First-principles data

| Crystal | Symmetry | Functional | Theoretical band gap [eV] |
|---|---|---|---|
| cubic intermetallic CoPt3 | Pm-3m | LDA+SOC | 0.0 |
| A-site-ordered Mn2NdBaO6 | - | DFT (PBEsol) | 0.0 |